According to PBE0@PBE, ordered AlP0.5As0.5(11-20) in R3m (9.9 Å film) has an electron affinity of 4.15 eV.